Simulation summary

Q: What does BEEF-vdW give for Ga6TeSe2S3 (space group P3m1) (+1.5% uniaxial strain along [1-100])?
A: The average volume per atom is 26.7 Å3/atom.

Task: estimate the DFT-r2SCAN result for Na2Li2TaO4 (space group C2/m).
Answer: average distance from the Ta site to its 6 nearest neighbors 2.050 Å

Q: What does vdW-DF2 give for AlB2-type CrB2 (space group P6/mmm) (biaxial ε_∥ = -1%, (0001) plane)?
A: The calculated band gap is 0.00 eV.
In the lab, unstrained CrB2 (P6/mmm) shows a band gap of 0 eV (a metal, no gap).

Q: What does DFT-PBEsol give for MgGa2GeN4 (space group Amm2) (remark: doubtful: it relaxed to a cell whose proportions differ from the given one's by over 8%)?
A: The average volume per atom is 11.7 Å3/atom.

Task: estimate the G0W0+BSE result for ordered Ba0.5Sr0.5O2 (space group C2/m).
Answer: ground-state direct-exciton binding energy 2.017 eV, spectral reflectance at 589 nm 7.970 % and index of refraction n for 589 nm light 1.787

Task: estimate the HSE06@PBE result for α-cristobalite SiO2.
Answer: calculated band gap 7.41 eV
Experimentally, SiO2 (phase not stated) has a band gap of 8.95 eV.

Q: What does DFT-r2SCAN give for CrCu5 (space group Cmmm)?
A: The DOS near E_F (about ±0.2 eV) is 0.398 states/eV per atom, the degree of spin polarisation around E_F is -6.47 % and the maximum site-projected spin moment is 3.594 μB.

Q: What does DFT-HSE06 give for UNiGa (space group P-62m) (remark: doubtful: it relaxed to a cell whose proportions differ from the given one's by over 8%)?
A: The DOS near E_F (about ±0.2 eV) is 0.307 states/eV per atom, the degree of spin polarisation around E_F is 14.61 % and the maximum site-projected spin moment is 1.939 μB.

Task: estimate the DFT-r2SCAN result for Na2Cu2CrTe4 (space group C2/m).
Answer: magnetic moment 0.32 μ_B/atom

Q: What does r2SCAN+rVV10 give for C2H6Zn (space group P2_1/c) (remark: doubtful)?
A: The hole eff. mass (directional harmonic avg.) is 1.716 m0.

Q: What does DFT-HSE06 give for Cr3NbHf2N6 (space group P3m1) (at p = 7.5 GPa)?
A: The magnetic moment is 0.62 μ_B/atom.

Task: estimate the DFT-PBEsol result for In2Al4N5Sb (space group P3m1).
Answer: average volume per atom 14.3 Å3/atom

Task: estimate the PET-OMat-S (machine-learned potential) result for RbInS2 (space group R-3m).
Answer: formation energy from the elements -0.87 eV per atom

Task: estimate the DFT (LDA) result for Ba4Hf3Se10 (space group I4/mmm).
Answer: calculated band gap 0.18 eV

Q: What does optB88-vdW give for Cu3VSSe3 (space group R3m)?
A: The calculated lowest direct band-gap energy E_dir is 1.227 eV.

Q: What does vdW-DF-C09 give for CaHgGe (space group P63mc)?
A: The DOS near E_F (about ±0.2 eV) is 0.111 states/eV per atom.